First-principles data

Q: What does r²SCAN give for hexagonal SrAuZn (P-6m2)?
A: The reflectance at 450 nm is 59 %, the reflectance at 550 nm is 56 %, the reflectance at 633 nm is 54 % and the reflectance at 650 nm is 56 %.

Q: What does r²SCAN give for orthorhombic Ba2Ag3Sn (Fmmm)?
A: The reflectance at 450 nm is 46 %, the reflectance at 550 nm is 61 %, the reflectance at 633 nm is 63 % and the reflectance at 650 nm is 62 %.

Q: What does r²SCAN give for tetragonal Sc4Pt5Al (P4/mmm)?
A: The reflectance at 450 nm is 34 %, the reflectance at 550 nm is 58 %, the reflectance at 633 nm is 58 % and the reflectance at 650 nm is 61 %.

Q: What does r²SCAN give for tetragonal VCo3Ni4 (I4/mmm)?
A: The reflectance at 450 nm is 69 %, the reflectance at 550 nm is 70 %, the reflectance at 633 nm is 69 % and the reflectance at 650 nm is 69 %.

Task: estimate the r²SCAN result for monoclinic TaRhPt3 (C2/c).
Answer: reflectance at 450 nm 58 %, reflectance at 550 nm 55 %, reflectance at 633 nm 56 % and reflectance at 650 nm 56 %

Q: What does r²SCAN give for Sc3S (Cmcm)?
A: The reflectance at 450 nm is 44 %, the reflectance at 550 nm is 45 %, the reflectance at 633 nm is 49 % and the reflectance at 650 nm is 50 %.

Task: estimate the r²SCAN result for tetragonal CaNi2Cu4 (I4/mmm).
Answer: reflectance at 450 nm 55 %, reflectance at 550 nm 58 %, reflectance at 633 nm 58 % and reflectance at 650 nm 58 %

Q: What does r²SCAN give for Zr2TaZn6 (P6/mmm)?
A: The reflectance at 450 nm is 45 %, the reflectance at 550 nm is 49 %, the reflectance at 633 nm is 54 % and the reflectance at 650 nm is 55 %.

Task: estimate the r²SCAN result for tetragonal TiNiRhGa (I-4m2).
Answer: reflectance at 450 nm 50 %, reflectance at 550 nm 56 %, reflectance at 633 nm 51 % and reflectance at 650 nm 51 %

Q: What does r²SCAN give for tetragonal NaAg2Cd4 (I4/mmm)?
A: The reflectance at 450 nm is 75 %, the reflectance at 550 nm is 75 %, the reflectance at 633 nm is 80 % and the reflectance at 650 nm is 80 %.

Q: What does r²SCAN give for rhombohedral SrIrPd2Ga4 (R-3m)?
A: The reflectance at 450 nm is 41 %, the reflectance at 550 nm is 53 %, the reflectance at 633 nm is 55 % and the reflectance at 650 nm is 55 %.

Q: What does r²SCAN give for orthorhombic Sc6Pd5Ga (Cmmm)?
A: The reflectance at 450 nm is 25 %, the reflectance at 550 nm is 37 %, the reflectance at 633 nm is 53 % and the reflectance at 650 nm is 56 %.

Q: What does r²SCAN give for cubic Zr2MoRh (Fm-3m)?
A: The reflectance at 450 nm is 54 %, the reflectance at 550 nm is 51 %, the reflectance at 633 nm is 59 % and the reflectance at 650 nm is 59 %.

Q: What does r²SCAN give for cubic CuNi5S8 (F-43m)?
A: The reflectance at 450 nm is 49 %, the reflectance at 550 nm is 49 %, the reflectance at 633 nm is 54 % and the reflectance at 650 nm is 55 %.

Q: What does r²SCAN give for orthorhombic ZrTaOs (Imma)?
A: The reflectance at 450 nm is 54 %, the reflectance at 550 nm is 56 %, the reflectance at 633 nm is 56 % and the reflectance at 650 nm is 56 %.

Q: What does r²SCAN give for LaAgAu (Immm)?
A: The reflectance at 450 nm is 50 %, the reflectance at 550 nm is 55 %, the reflectance at 633 nm is 65 % and the reflectance at 650 nm is 68 %.

Q: What does r²SCAN give for cubic NiMnTe (F-43m)?
A: The reflectance at 450 nm is 51 %, the reflectance at 550 nm is 47 %, the reflectance at 633 nm is 43 % and the reflectance at 650 nm is 43 %.

Task: estimate the r²SCAN result for tetragonal Ca2Cu3AuSn4 (P-4m2).
Answer: reflectance at 450 nm 49 %, reflectance at 550 nm 42 %, reflectance at 633 nm 59 % and reflectance at 650 nm 61 %

Task: estimate the r²SCAN result for orthorhombic Ca2Au4Zn5 (Fmmm).
Answer: reflectance at 450 nm 59 %, reflectance at 550 nm 60 %, reflectance at 633 nm 62 % and reflectance at 650 nm 63 %

Task: estimate the r²SCAN result for tetragonal Ti4Mn3Cu (P4/mmm).
Answer: reflectance at 450 nm 52 %, reflectance at 550 nm 53 %, reflectance at 633 nm 52 % and reflectance at 650 nm 52 %

Task: estimate the r²SCAN result for Y2Ni4CuSb3 (P-4m2).
Answer: reflectance at 450 nm 39 %, reflectance at 550 nm 40 %, reflectance at 633 nm 45 % and reflectance at 650 nm 46 %

Q: What does r²SCAN give for tetragonal LaTaNbIr2 (I-4m2)?
A: The reflectance at 450 nm is 48 %, the reflectance at 550 nm is 51 %, the reflectance at 633 nm is 51 % and the reflectance at 650 nm is 51 %.

Task: estimate the r²SCAN result for trigonal LaMgAu2Ga2 (P-3m1).
Answer: reflectance at 450 nm 48 %, reflectance at 550 nm 48 %, reflectance at 633 nm 49 % and reflectance at 650 nm 50 %

Q: What does r²SCAN give for tetragonal BaSr2In2 (P4/mbm)?
A: The reflectance at 450 nm is 50 %, the reflectance at 550 nm is 63 %, the reflectance at 633 nm is 70 % and the reflectance at 650 nm is 70 %.